Calculated properties

crystal & space group & system & method & remark & substitution energy [eV] \\
\hline
Ni3Si & Pm-3m & Pd substituting for Ni, 1 in 24 & GGA-PBEsol & - & 0.43 \\
ordered In$_{0.625}$Al$_{0.375}$Sb & Amm2, No. 38 & Se incorporated on the Sb sublattice (site 4 of 6), substituted fraction x = 1/16 & r²SCAN & - & -0.08 \\
Sc$_3$ZrGe$_2$C$_2$ & P3m1, No. 156 & Mg incorporated on the Sc sublattice (site 1 of 3), substituted fraction x = 1/12 & optB88-vdW & doubtful: it includes the strain energy of another functional's geometry & 2.44 \\
Co3Sn7 & Im-3m & Cd substituting for Sn (7-fold site), 1 in 28 & HSE & doubtful & -0.07 \\
aluminium arsenate & Cmmm, No. 65 & N incorporated on the O sublattice (next to 2 Al and 1 As), substituted fraction x = 1/32 & SevenNet-0 (machine-learned potential) & - & 5.04 \\
Pt$_9$ZnSn$_2$ & P4/mmm, No. 123 & Bi incorporated on the Sn sublattice, substituted fraction x = 1/8 & optB88-vdW & doubtful: it includes the strain energy of another functional's geometry & 1.29 \\
TaB2 & P-3m1 & Lu substituting for Ta, 1 in 18 & GGA-PBEsol & doubtful & -1.10 \\
PtPd$_3$In$_4$ & R3, No. 146 & Cu incorporated on the Pd sublattice, substituted fraction x = 1/12 & r²SCAN & - & 1.15 \\
L12 VPt$_3$ & - & Re incorporated on the Pt sublattice, substituted fraction x = 1/24 & SOGGA & doubtful: it includes the strain energy of another functional's geometry & 0.33 \\
La$_2$Y$_2$Zr$_3$O$_{12}$ & R$\bar{3}$, No. 148 & Lu incorporated on the La sublattice, substituted fraction x = 1/4 & optB88-vdW & doubtful: it includes the strain energy of another functional's geometry & 0.21 \\
CoNi6Cu & P4/mmm & Pd substituting for Ni (next to 4 Co and 8 Ni), 1 in 24 & PET-OMat-S (machine-learned potential) & - & 0.31 \\
1T-platinum(IV) sulfide & - & Ca incorporated on the Pt sublattice, substituted fraction x = 1/9 & vdW-DF3-opt1 & doubtful & -0.95 \\
Ag3Al5 & P4mm & Ge substituting for Al (site 5 of 5), 1 in 20 & SOGGA & - & 0.40 \\
RhIr2Te6 & C2/m & Sb substituting for Ir, 1 in 12 & GGA-PBEsol & - & 1.72 \\
PtAg & Pmmn, No. 59 & Au incorporated on the Ag sublattice, substituted fraction x = 1/16 & MACE-MPA-0 (machine-learned potential) & - & 0.08 \\
Ga$_3$Al$_3$PAs$_5$ & Pmm2, No. 25 & Zn incorporated on the Ga sublattice (next to 3 As and 1 P), substituted fraction x = 1/6 & HSE & - & 1.20 \\
MgSnSb$_2$ & I$\bar{4}$2d, No. 122 & Ca incorporated on the Mg sublattice, substituted fraction x = 1/10 & GGA-PBEsol & - & -0.40 \\
MgMoN2 & P63/mmc & Au substituting for Mo, 1 in 8 & r²SCAN & - & 9.37 \\
Cs$_2$RbGaF$_6$ & Fm$\bar{3}$m, No. 225 & O incorporated on the F sublattice, substituted fraction x = 1/18 & HSE & doubtful: it includes the strain energy of another functional's geometry & 4.72 \\
BaCu2O2 & I41/amd & Rh substituting for Cu, 1 in 12 & LDA & doubtful: it includes the strain energy of another functional's geometry & 1.93 \\
ordered Sn$_{0.25}$Si$_{0.25}$Ge$_{0.5}$ & P3m1, No. 156 & Bi incorporated on the Sn sublattice (site 1 of 4), substituted fraction x = 1/12 & r²SCAN & - & 1.14 \\
NbCo$_2$Cu & Fm$\bar{3}$m, No. 225 & Ag incorporated on the Cu sublattice, substituted fraction x = 1/8 & PET-OMat-S (machine-learned potential) & - & 0.91 \\
Y$_2$GeMoO$_8$ & I$\bar{4}$, No. 82 & Si incorporated on the Ge sublattice, substituted fraction x = 1/4 & LDA & doubtful: it includes the strain energy of another functional's geometry & -3.28 \\
MgAu4Zn2Al & R-3m & Si substituting for Al, 1 in 4 & HSE & doubtful: it includes the strain energy of another functional's geometry & 1.69 \\
Cu2ZnSiSe4 & Pmn21 & Bi substituting for Si, 1 in 4 & SevenNet-l3i5 (machine-learned potential) & - & 0.91 \\
molybdenum diarsenide & C2/m, No. 12 & Ca incorporated on the Mo sublattice, substituted fraction x = 1/12 & LDA & doubtful: it includes the strain energy of another functional's geometry & 0.50 \\
NiBF$_5$ & C2/c, No. 15 & Cl incorporated on the F sublattice (site 1 of 3), substituted fraction x = 1/20 & r²SCAN & not the ground state & 2.12 \\
AgAlSe2 & P42/m & Si substituting for Al, 1 in 8 & GGA-PBEsol & - & 2.39 \\
Ta$_2$NbAl$_9$ & I4/mmm, No. 139 & Si incorporated on the Al sublattice (site 4 of 4), substituted fraction x = 1/36 & HSE & - & 0.51 \\
CsZn4As3 & P4/mmm & Ra substituting for Cs, 1 in 4 & GGA-PBEsol & - & -0.59 \\
Ga3Al2BAs6 & P1 & Hg substituting for Al (site 1 of 2), 1 in 4 & r²SCAN & - & 2.15 \\
Ti3Cu4Al & Pmm2 & Pd substituting for Cu (site 3 of 3), 1 in 16 & r2SCAN+rVV10 & doubtful: it includes the strain energy of another functional's geometry & -0.90 \\